Calculated properties

SOGGA run on ordered Ga₀.₇₅Al₀.₂₅P₀.₅Sb₀.₅ (R3m, rhombohedral), Cd_Ga (site 1 of 3), 1/12 substitution finished: D(E) averaged from about 0.4 eV below to about 0.4 eV above EF = 0.121 states/eV per atom
GGA-PBEsol run on rocksalt ScSe, Mo_Sc, 1/16 substitution finished: D(E) averaged from about 0.4 eV below to about 0.4 eV above EF = 0.613 states/eV per atom
GGA-PBEsol run on BCaIr (C2/m, monoclinic), Sr_Ca, 1/12 substitution finished: D(E) averaged from about 0.4 eV below to about 0.4 eV above EF = 0.305 states/eV per atom
GGA-PBEsol run on Pt2GeSi (Pmma), Ga substituting for Ge, 25% Ga finished: D(E) averaged from about 0.4 eV below to about 0.4 eV above EF = 0.150 states/eV per atom
r²SCAN+SOC run on Ta8Ir8Al15Pb (I4mm) finished: D(E) averaged from about 0.4 eV below to about 0.4 eV above EF = 0.267 states/eV per atom
r²SCAN+rVV10 run on Zr2Pt3Se10 (P-3m1) finished: D(E) averaged from about 0.4 eV below to about 0.4 eV above EF = 0.131 states/eV per atom
r²SCAN+SOC run on CaMg₅Sc₄ (P4/mmm, tetragonal), Lu_Sc (next to 8 Mg and 6 Sc), 1/16 substitution finished: D(E) averaged from about 0.4 eV below to about 0.4 eV above EF = 0.946 states/eV per atom
SCAN+rVV10 run on gamma-CMo (P6̄m2, hexagonal) finished: D(E) averaged from about 0.4 eV below to about 0.4 eV above EF = 0.213 states/eV per atom
GGA-PBEsol run on Pd₃Pt (I4/mmm, tetragonal), neutral V_Pd (site 1 of 2), 32-atom host supercell finished: D(E) averaged from about 0.4 eV below to about 0.4 eV above EF = 1.632 states/eV per atom
HSE06+D3(BJ) run on NbSe2 (P63/mmc), Ge substituting for Nb (site 1 of 2), 1 in 12 finished: D(E) averaged from about 0.4 eV below to about 0.4 eV above EF = 0.487 states/eV per atom
HSE run on C₈MoSi₃Ta₄ (P3m1, trigonal) finished: D(E) averaged from about 0.4 eV below to about 0.4 eV above EF = 0.330 states/eV per atom
HSE12s run on L12 Ir₃V finished: D(E) averaged from about 0.4 eV below to about 0.4 eV above EF = 0.349 states/eV per atom
HISS run on Ti6Pt7Al16 (Fm-3m), Ni substituting for Pt (site 1 of 2), 1 in 7 finished: D(E) averaged from about 0.4 eV below to about 0.4 eV above EF = 0.221 states/eV per atom
rev-vdW-DF2 run on Ge₂Hf₃ (P4/mbm, tetragonal), Ca_Hf (4-fold site), 1/18 substitution finished: D(E) averaged from about 0.4 eV below to about 0.4 eV above EF = 0.628 states/eV per atom
BLYP run on HfCrAl4 (Pmma) finished: D(E) averaged from about 0.4 eV below to about 0.4 eV above EF = 0.572 states/eV per atom, spin polarisation near the Fermi level = -7.19 %, highest spin moment of any atom = 0.997 Bohr magnetons
HSE03 run on Cu₇Zn (Fm3̄m, cubic), neutral Cᵢ, 32-atom host supercell finished: D(E) averaged from about 0.4 eV below to about 0.4 eV above EF = 0.228 states/eV per atom
r²SCAN+SOC run on BaMoO₃ (R3̄m, rhombohedral) finished: D(E) averaged from about 0.4 eV below to about 0.4 eV above EF = 0.410 states/eV per atom
r²SCAN+SOC run on LaScGa6 (P4/mmm), neutral N interstitial, 32-atom cell finished: D(E) averaged from about 0.4 eV below to about 0.4 eV above EF = 0.415 states/eV per atom
GGA-PBEsol run on GeMg₂ (P31m, trigonal), Pb_Mg (4-fold site), 1/18 substitution finished: D(E) averaged from about 0.4 eV below to about 0.4 eV above EF = 0.291 states/eV per atom
r²SCAN+rVV10 run on Ca4Pd3Zn (Pmm2) finished: D(E) averaged from about 0.4 eV below to about 0.4 eV above EF = 0.429 states/eV per atom
AM05 run on Zr2CS MAX phase (P63/mmc), neutral Zr vacancy, 32-atom cell (remark: doubtful: the average over energy may be far from the value at the Fermi level itself, and can even change the other way) finished: D(E) averaged from about 0.4 eV below to about 0.4 eV above EF = 0.268 states/eV per atom
GGA-PBEsol run on AsHfMo (P31m, trigonal), neutral Oᵢ, 27-atom host supercell finished: D(E) averaged from about 0.4 eV below to about 0.4 eV above EF = 0.405 states/eV per atom
optB88-vdW run on AlSr₆Zn₅ (P2/m, monoclinic), Pb_Al, 1/4 substitution finished: D(E) averaged from about 0.4 eV below to about 0.4 eV above EF = 0.679 states/eV per atom
r²SCAN+rVV10 run on TiNb2Sb (P42/mmc) finished: D(E) averaged from about 0.4 eV below to about 0.4 eV above EF = 0.999 states/eV per atom
HSE run on C₄HfSiTi₆ (P6̄m2, hexagonal), neutral V_C (site 2 of 2), 48-atom host supercell finished: D(E) averaged from about 0.4 eV below to about 0.4 eV above EF = 0.363 states/eV per atom
BEEF-vdW run on AlAu₅Mn (P4/mmm, tetragonal), Re_Mn, 1/4 substitution finished: D(E) averaged from about 0.4 eV below to about 0.4 eV above EF = 0.436 states/eV per atom, spin polarisation near the Fermi level = -1.12 %, highest spin moment of any atom = 4.196 Bohr magnetons
r²SCAN run on BiInN₂Ti₄ (P6̄m2, hexagonal), neutral Bi_Ti (site 2 of 2), 32-atom host supercell finished: D(E) averaged from about 0.4 eV below to about 0.4 eV above EF = 0.594 states/eV per atom
GGA-PBEsol run on In₃Pd₂ (P3̄m1, trigonal), Ta_Pd, 1/12 substitution finished: D(E) averaged from about 0.4 eV below to about 0.4 eV above EF = 0.375 states/eV per atom
r²SCAN run on BGe₂Mn₆ (P31m, trigonal), neutral V_Ge, 27-atom host supercell finished: D(E) averaged from about 0.4 eV below to about 0.4 eV above EF = 0.503 states/eV per atom, spin polarisation near the Fermi level = -35.58 %, net μ_spin per cell = 59.12 Bohr magnetons, highest spin moment of any atom = 3.708 Bohr magnetons
HISS run on RuSn₄Zn (I4/mcm, tetragonal) (remark: doubtful: the k-mesh, or the interpolation on it, may be too coarse) finished: D(E) averaged from about 0.4 eV below to about 0.4 eV above EF = 0.186 states/eV per atom
MS-B86bl run on L12 InPt₃, As_In, x_As = 12.5% finished: D(E) averaged from about 0.4 eV below to about 0.4 eV above EF = 0.603 states/eV per atom
GGA-PBEsol run on Hf₂NiTi (P4/mmm, tetragonal), Zr_Hf, 1/16 substitution finished: D(E) averaged from about 0.4 eV below to about 0.4 eV above EF = 1.051 states/eV per atom